Calculated properties

r²SCAN gives the (100) surface of Ta5Au (Cmmm) (3.4 Å film) a mean distance to the nearest neighbour of 2.538 Å, a distance between the film's outermost nuclei of 2.281 Å and a shortest distance between two atoms of 2.429 Å.
HSE06+D3 predicts that a sheet of WMoS3Se (Pmc21) (3 layers) has a mean distance to the nearest neighbour of 2.403 Å, a height between the outermost atoms of 16.04 Å and a mean spacing of the layers of 6.390 Å.
GGA-PBEsol gives a thin (100)-oriented layer of AlMoSb (around 9 angstroms thick, outermost aluminum swapped out for thallium) a mean distance to the nearest neighbour of 2.738 Å, a height between the outermost atoms of 8.476 Å and a distance from a replaced site to the nearest atom of the rest of the film of 3.000 Å.
HSE gives the (101̄0) O₆SnTi₂ surface (P3̄1m, trigonal) (d_slab = 13.0 Å) a mean distance to the nearest neighbour of 1.901 Å, a distance between the film's outermost nuclei of 11.76 Å and a shortest distance between two atoms of 1.816 Å.
GGA-PBEsol predicts that the (101̄1) Co₆Ge₆V surface (P6/mmm, hexagonal) (d_slab = 3.7 Å) has a mean distance to the nearest neighbour of 2.296 Å, a distance between the film's outermost nuclei of 4.275 Å and a shortest distance between two atoms of 2.217 Å.
r2SCAN+D3(BJ) predicts that a 2D form of Te₄VZr (P2/m, monoclinic) (2-layer-thick film) has a mean distance to the nearest neighbour of 2.785 Å, a height between the outermost atoms of 10.32 Å and a mean spacing of the layers of 6.708 Å.
GGA-PBEsol gives the (010) surface of Au4ZnGe (Fddd) (4.5 Å film) a mean distance to the nearest neighbour of 2.667 Å, a distance between the film's outermost nuclei of 2.441 Å and a shortest distance between two atoms of 2.639 Å.
r²SCAN predicts that the (010) lanthanum diarsenide surface (P2₁/c, monoclinic) (d_slab = 6.8 Å) has a mean distance to the nearest neighbour of 2.667 Å, a distance between the film's outermost nuclei of 5.470 Å and a shortest distance between two atoms of 2.423 Å.
r²SCAN gives the (100) AuBaGa₂Mg surface (Imm2, orthorhombic) (d_slab = 4.5 Å) a mean distance to the nearest neighbour of 2.731 Å, a distance between the film's outermost nuclei of 3.749 Å and a shortest distance between two atoms of 2.529 Å.
r²SCAN gives the (110) B2 PtSc surface (d_slab = 6.9 Å) a mean distance to the nearest neighbour of 2.766 Å, a distance between the film's outermost nuclei of 4.661 Å and a shortest distance between two atoms of 2.683 Å.
r²SCAN gives the (110) surface of MoIr3Al2 (P4/mmm) (12.2 Å film) a mean distance to the nearest neighbour of 2.542 Å, a distance between the film's outermost nuclei of 10.61 Å and a shortest distance between two atoms of 2.429 Å.
r2SCAN+D3(BJ) gives a 2D form of InSe₃Y (R3m, rhombohedral) (2-layer-thick film) a mean distance to the nearest neighbour of 2.636 Å, a height between the outermost atoms of 16.58 Å and a mean spacing of the layers of 9.834 Å.
r²SCAN gives the (11-20) surface of HfZrO (P3m1) (8.1 Å film) a mean distance to the nearest neighbour of 2.151 Å, a distance between the film's outermost nuclei of 6.403 Å and a shortest distance between two atoms of 2.064 Å.
GGA-PBEsol gives a thin (010)-oriented layer of C₂TaZr (around 9 angstroms thick, outermost tantalum swapped out for molybdenum) a mean distance to the nearest neighbour of 2.163 Å, a height between the outermost atoms of 6.864 Å and a distance from a replaced site to the nearest atom of the rest of the film of 1.994 Å.
r²SCAN gives the (110) AuInSn surface (F4̄3m, cubic) (d_slab = 9.3 Å) a mean distance to the nearest neighbour of 2.819 Å, a distance between the film's outermost nuclei of 7.355 Å and a shortest distance between two atoms of 2.757 Å.
r²SCAN predicts that the (110) PS₄Sc₄ surface (I4/m, tetragonal) (d_slab = 11.5 Å) has a mean distance to the nearest neighbour of 2.501 Å, a distance between the film's outermost nuclei of 11.27 Å and a shortest distance between two atoms of 2.411 Å.